Simulation summary

Within HSE06@PBE, vacancy-ordered double perovskite K2PtBr6 (space group Fm-3m) (+3% biaxial strain in the (001) plane, other dimensions held) is found to have a computed lowest direct bandgap of 2.002 eV.
L12 Ni3Fe (space group Pm-3m, No. 221) (uniaxial strain ε = +1% along [001]) was studied in MACE-MPA-0 (machine-learned potential), where its strain energy Es equals 0.664 meV per atom and its uniaxial tensile stress (negative in compression) equals 1.907 GPa.
Within r²SCAN, Pb2BiTaO6 (space group I4/m, No. 87) is found to have a computed bandgap of 1.6 eV.
A two-dimensional crystal of MoSSe was studied in GLLB-SC, where its computed bandgap equals 2.2 eV.
Within LDA, orthorhombic potassium thioantimonate (ε_biax = +1% in the (001) plane) is found to have a me* of 0.46 m_0.
SnSiGe (space group Cm, No. 8) (ε_biax = +1.6% in the (100) plane) was studied in SevenNet-l3i5 (machine-learned potential) (remark: without LO-TO splitting), where its highest optical phonon frequency at Γ equals 344 cm⁻¹.
Within r²SCAN, a sheet of Re2SSe3 (on the lattice of W2SSe3) (remark: doubtful) is found to have a workfunction of 4.4 eV.
InGa2AlP4 (space group Cm) (-2% biaxial strain in the (010) plane) was studied in PBE, where its longest P bond length in the first coordination shell equals 2.533 Å and its out-of-plane strain ε⊥ for the (010) orientation equals 1.257 %.
GaAlNSb (space group Pmm2) was studied in PET-MAD-S 1.6 (machine-learned potential), where its volume per atom equals 18 Å³ per atom.
Within r²SCAN, ordered Cd0.8Zn0.2Se (space group I-4m2, No. 119) (uniaxial strain ε = +0.8% along [001]) is found to have a mh* (harmonic average over directions) of 0.239 m_0, a strain energy Es of 0.165 meV per atom and a uniaxial tensile stress (negative in compression) of 0.262 GPa.
Sr2BiTaO6 (space group Pmm2, No. 25) was studied in HSE06, where its computed bandgap equals 2.7 eV.
HfTa4C5 (tetratantalum hafnium pentacarbide) (space group C2/m, No. 12) was studied in PBE, where its electronic density of states near the Fermi level (within about 0.2 eV) equals 0.268 states/eV per atom.